Simulation summary

compound, system, functional, remark, maximum displacement of the host atoms [Å], elastic energy of the host crystal [eV]
transition state for diffusion of B into the Mo/Si-terminated tetragonal MoSi2(110) surface, "boron coverage 1.9 nm⁻², connecting the most favorable sites on the surface and at most 2.15 Å beneath it", rev-vdW-DF2, the highest saddle may be that of a move along the surface; the saddle leads to a state with a displaced host atom, 0.94, 1.20